When a freestanding (101)-oriented ZrO2 thin film 12 cation layers thick, cut from the ferroelectric orthorhombic Pca2_1 phase (P along [001], double-sided H2O adsorption (3 per face) with 1 H⁺ removed at P+ and re-adsorbed at P−, all per 37 Å² cell) is calculated with LDA on r²SCAN+rVV10 geometries (remark: not checked against measurements), the surface energy γ (mean of both faces, relative to the crystal and free H2O at 0 K) is -0.5 J m-2, the energy with respect to the bulk monoclinic (P21/c) phase and isolated H2O at 0 K is -48.4 meV per cation and the energy of the parent bulk crystal relative to the bulk monoclinic (P21/c) phase is 40.1 meV per cation.
We ran one-shot HSE06 on r²SCAN+rVV10 orbitals and geometries on an antipolar o-HfO2 (001) film (Pbca, freestanding, 6 cation layers thick) (10.0 × 5.2 × 5.0 Å cell setting, +1.5% equibiaxial strain, adsorbate-free) (remark: not checked against measurements) and found that its surface energy γ (mean of both faces, relative to the equally strained crystal) is 1.8 J m-2, its relative energy (unstrained monoclinic P21/c bulk taken as zero) is 577.9 meV per cation and its energy of the equally strained parent crystal relative to the unstrained bulk monoclinic (P21/c) phase is 79.2 meV per cation.
When an unsupported 6-cation-layer Hf0.5Zr0.5O2 (001) slab cleaved from the monoclinic P21/c phase (hafnium planes alternating with zirconium planes, each surface having 1 oxygen atom(s) per 27 Å² cell replaced with 2 fluorine atoms apiece) is calculated with r²SCAN+rVV10 (remark: not checked against measurements), the surface energy γ (mean of both faces, relative to the crystal and free HF and H2O at 0 K) is 0.1 J m-2, the ΔE vs. bulk m-phase (P21/c) and free HF and H2O at 0 K is 34.9 meV per cation, the energy of the parent bulk crystal relative to the bulk monoclinic (P21/c) phase is 0.4 meV per cation, the total-energy change per oxygen atom of the bare film replaced by 2 F, with uptake of HF and release of H2O (exothermic if negative) is -2.988 eV, the magnitude of the vacuum potential step across the slab is 0.07 eV and the ΔIP vs. bare film (bulk VBM reference, mean of both surfaces) is 0.00 eV.